Calculated properties

Crystal; Symmetry; Method; Remark; Result; expt.
rhombohedral silver gallium sulfide AgGaS2; R-3m, #166; r²SCAN; -; theoretical band gap 1.24 eV; AgGaS2 (I-42d): band gap = 2.73 eV
orthorhombic Cd2Sn2Se3Te; Amm2, #38; rVV10; -; density of states within about 0.2 eV of the Fermi level 0.289 states/eV per atom; -
Mo2IrAg2Pt3; Pmm2; PET-OMat-S (machine-learned potential); without LO-TO splitting; highest zone-center phonon 203 cm⁻¹; -
monoclinic intermetallic Ba2Mg4CoPt; Pm, #6; PBEsol; -; magnetic moment 0.02 μB per atom; -